First-principles data

clean h-La<sub>2</sub>O<sub>3</sub>(0001) surface, O atom (in ClMoO2; bonded to Mo, and to La of the surface; one of 2 alike) of the adsorbed product of the step MoO2Cl2 → MoO2Cl* + Cl*, coverage 0.83 per nm² by HSE06 ΔSCF on r²SCAN+rVV10 geometries (remark: its lab check passed, but had no case like this; the product may have lower forms; a little less sure, as it converged slowly) => binding energy E<sub>b</sub> of the oxygen 1s level with respect to the vacuum level of the surface without adsorbates (calibrated to one measured line) 534.34 eV
hydroxylated α-cristobalite SiO<sub>2</sub>(101) with 4.9 single silanols per nm², reaction O-H* + AlMe3 → O-AlMe2* + CH4 (first ligand exchange), 1.63 nm² cell by transition-state theory on ωB97M-V//r²SCAN+rVV10 (remark: r2SCAN+rVV10 missed its lab check on barriers) => log10 of the rate constant in s⁻¹ from the adsorbed state at 400 °C 9.2
W-for-S substitution in a freestanding 2H-phase MoS<sub>2</sub> monolayer by HSE06 (remark: such values missed their lab check) => (0/-1) acceptor level above the valence band 1.94 eV, (0/-1) acceptor level below the conduction band 0.28 eV, CTL (0/-1) w.r.t. vacuum -4.44 eV
an isolated pair of neutral V and Nb atoms, lowest electronic state found, classical scattering by the repulsive part of the potential, Nb striking V at rest, by laboratory energy by scalar-relativistic r²SCAN (remark: not checked against measurements) => nuclear stopping cross-section S<sub>n</sub>(E) at E = 282 eV 463 eV Å², nuclear stopping cross-section S<sub>n</sub>(E) at E = 847 eV 910 eV Å², nuclear stopping cross-section S<sub>n</sub>(E) at E = 2824 eV 1710 eV Å², nuclear stopping cross-section S<sub>n</sub>(E) at E = 8471 eV 2600 eV Å²
CoSi2 [Fm-3m], free-standing 1.01 nm diameter [110] nanowire, 24 atoms per repeat, as Co8Si16 by r2SCAN (remark: magnetic here, unlike the bulk, perhaps spuriously; another spin state competes) => largest local magnetic moment on any atom 0.08 μ_B, minimum local magnetic moment (negative if antiparallel to the largest) -0.02 μ_B, summed site magnetic moments Σm_i per 24-atom cell 0.17 μ_B
InGaZnO<sub>4</sub> in the amorphous state, In atom (with a share of the trapped electrons; neighbours O at 2.18, 2.22, 2.25, 2.25 and 2.34 Å; nearest metal In at 3.04 Å; 5.46 Å from the defect) at interstitial H (charge -1; as a hydroxyl; nearest metals Zn at 2.6 Å, Zn at 2.7 Å, In at 2.7 Å, In at 2.9 Å and Zn at 3.4 Å) by r2SCAN (remark: not checked against measurements; a learned potential made the glass; it may ionize in a larger cell; metals trap two of the electrons, and in HSE06 such forms are almost never as stable as charge +1; without the cell's charged background, about 0.2 eV higher per unit of positive charge; with the core hole its sign may differ) => initial-state ΔBE(In 1s) vs. the In mean in the defect-free film 0.28 eV, initial-state ΔBE(In 1s) vs. the same atom without the defect -0.07 eV
anatase TiO2 with 4 Ta for Ti and 1 Ti vacancy in 16 formula units, lowest arrangement found, stress-free, space group C2, the ideal anatase cell's axes a ≤ b, single domain at 0 K and fixed strain by PBEsol (remark: the same calculation in r2SCAN+rVV10 missed its lab check; a very soft mode makes the permittivity uncertain along one axis; functionals disagree over twofold along one direction; functionals disagree on whether it's polar) => lowest principal value of the static dielectric constant κ 24.9, intermediate principal value of the static permittivity tensor 177, highest principal value of the static permittivity tensor 209
C substituting for one Si atom at a depth of 4.2 Å in Si-terminated TaSi<sub>2</sub>(10-12) by rev-vdW-DF2 (remark: this method missed its lab check on pure metals) => C-on-Si formation energy E<sub>form</sub> (chemical potentials: gas-phase CH<sub>4</sub> − 2 H<sub>2</sub> for C, elemental solid for Si) 4.09 eV
loss of one H atom from adsorbed (CH<sub>3</sub>)<sub>3</sub>CNH<sub>2</sub> to the surface, forming (CH<sub>3</sub>)<sub>3</sub>CNH* and H*, on Al-terminated Al<sub>3</sub>Ta(110) by harmonic transition-state theory on optB88-vdW//rev-vdW-DF2 (remark: the same calculation in rev-vdW-DF2 missed its lab check on barriers) => log10 of the rate constant of the forward reaction in s⁻¹ at 200 °C 2.6, log10 of the rate constant of the forward reaction in s⁻¹ at 300 °C 4.5, log10 of the rate constant of the forward reaction in s⁻¹ at 400 °C 5.8, log10 of the backward rate constant in site⁻¹ s⁻¹ at 300 °C and unit coverages 1.8, log10 of the reaction probability per gas-surface collision at 300 °C -2.6
gas-phase dissociative ionization e⁻ + SiMe3Br → SiMe3 + Br⁺ + 2 e⁻ by CCSD(T)//ωB97X-D3(BJ) (remark: not checked against measurements) => minimum energy thermochemically required for the reaction at 0 K 15.98 eV
tetragonal ZrAl<sub>3</sub>, (110) top surface, current in that plane and perpendicular to [1-10], single crystal with fully diffuse surfaces, D023 structure by r²SCAN + a Boltzmann size-effect model (remark: not checked against measurements; its bulk resistivity comes from a calculation that missed its lab check) => ρ(295 K) of a square wire, w = h = 5 nm 91.8 micro-ohm cm, ρ(295 K) of a square wire, w = h = 10 nm 54.5 micro-ohm cm, ρ(295 K) of a square wire, w = h = 20 nm 35.1 micro-ohm cm
Te-doped GaAs (F-43m, 3.4×10²⁰ cm⁻³, 1.56% of As sites substituted), periodic array of neutral dopants, at the undoped r2SCAN lattice, no spin-orbit coupling by TASK on r²SCAN geometries (remark: not checked against measurements) => shift of the valence band maximum on doping, referenced to the host atomic cores -0.025 eV, spectral weight retained by the valence band edge 99 %, Te share of the VB edge 1.1 %, CBM shift upon doping, with host-core alignment -0.016 eV, unfolded spectral weight of the conduction band minimum 99 %, Te character of the CBM 0.4 %
an interstitial O2 molecule in amorphous In-Ga-Zn oxide (In:Ga:Zn = 3:1:2), charge -1, as a superoxide ion, with O bonded to Zn at 2.25 Å, In at 2.38 Å, and O bonded to Zn at 2.25 Å, In at 2.48 Å by r2SCAN (remark: a learned potential made the glass) => bond distance R_O–O 1.320 Å, harmonic frequency of the defect's highest localized mode with the host clamped 1188 1/cm, average Bader charge of those O atoms -0.41 e
gaseous SiFBr2I, name: dibromofluoroiodosilane by ωB97M-V without VV10//ωB97X-D3(BJ) (remark: not checked against measurements) => isotropic static electronic polarizability 14.8 Å^3
gas-phase dissociative electron attachment e⁻ + MgH(NMe2) → MgH⁻ + NMe2 by B2GP-PLYP-D3(BJ)//ωB97X-D3(BJ) (remark: not checked against measurements) => minimum energy thermochemically required for the reaction at 0 K 2.22 eV
(Zn, La) co-substituted perovskite SrTiO<sub>3</sub> (1 Zn on Ti sites and 2 La on Sr sites per 8 formula units), lowest arrangement found, stress-free, space group P1, pseudocubic axes a ≤ b ≤ c, single domain at 0 K and fixed strain by LDA (remark: the same calculation in r2SCAN+rVV10 missed its lab check; the cell is polar, so this may be a frozen ferroelectric's response; omits the quantum motion that keeps real SrTiO3 non-polar) => average total (electronic + ionic) dielectric constant 144, static relative permittivity along the a axis 123, ε<sub>b</sub>(0) 187, static permittivity ε<sub>c</sub> 121
the aqueous reaction HBr + Ge(OH)3(OSiH3) → SiH3(OH) + GeBr(OH)3, undissociated molecules at 1 mol/L in pure water, no explicit solvent by PBE0-D3(BJ)/SMD//B3LYP-D4 (remark: checked against only a few measurements) => change in Gibbs energy on reaction at 25 °C -36.7 kJ mol⁻¹
4H-SiC [P6<sub>3</sub>mc, no. 186], In on the Si site, 4H polytype, charge 0, spin 1/2, on the hexagonal site of Si, about C1 symmetry, nucleus: Si with 4 C at 1.86 to 1.89 Å, 5.01 Å from the atom with the most spin by PBEsol on HSE06 geometries => net unpaired spin inside the atomic Voronoi polyhedron 0.012 electrons
gas-phase abstraction Hf(N(CH3)2)4 + H → Hf(CH3NCH2)(N(CH3)2)3 + H2 by ωB97X-D3(BJ) => entropy of the doublet transition state relative to the separated reactants at 298 K and 1 bar -86.1 J/(mol K), ZPE(TS) − ΣZPE(isolated reactants) for the doublet path -5.3 kJ mol⁻¹
bare (001) surface of the monoclinic polymorph of WO<sub>3</sub>, ordered monolayer of the phosphonic acid C6H7O3P (R-PO(OH)2 → RPO3H* + H*, R = phenyl, H* on a surface anion), 1.84 molecules per nm², 1 per cell by rev-vdW-DF2 (remark: this kind of calculation missed its lab check; such tilts were far too large; protons moved, so the layer isn't quite the equation's product) => tail tilt angle θ from the surface normal 65 degrees
Ru(0001) with adsorbed CH<sub>2</sub>C(C)C(C)CHCHCC by optB88-vdW//rev-vdW-DF2 (remark: the same calculation in rev-vdW-DF2 missed its lab check) => formation energy referenced to gas-phase CH<sub>4</sub> and H<sub>2</sub> 9.46 eV
dissociation of SiFBr<sub>2</sub>I into SiFBr<sub>2</sub> and I in the gas phase by ωB97M-V//ωB97X-D3(BJ) (remark: not checked against measurements) => 0 K bond dissociation energy 3.08 eV
gaseous Ga(PMe3)ClH2, from the crystal with space group P21, 2 formula units per primitive cell by rev-vdW-DF2 => dipole moment μ 6.80 D, lowest harmonic frequency 44 1/cm, d<sub>avg</sub>(Ga–Cl) 2.245 Å, d<sub>avg</sub>(Ga–P) 2.436 Å
bare TiN(100) versus methylated amorphous SiO2 (a model of SiOCH), with 2.8 Si-CH3 and 1.4 OH per nm², initial uptake of bis(ethylcyclopentadienyl)ruthenium after the inhibitor butylphosphonic acid (100 Pa; a layer with a one-molecule gap in each cell wherever it stays, which leaves SiOCH with none), precursor at 10 Pa by transition-state theory on r²SCAN+rVV10 (no better than guessing on published processes) (remark: this method missed its lab check on sticking probabilities; first steps on ideal surfaces, not a film's selectivity; one patch of a glass that a learned potential made; the slab may have a lower form; this approach missed its lab check on selectivity; uptake on SiOCH may be too high; uptake on TiN(100) may be too low) => log₁₀ of the uptake-rate ratio of TiN(100) to SiOCH at 250 °C -44.7, log₁₀ of the uptake-rate ratio of TiN(100) to SiOCH at 350 °C -38.3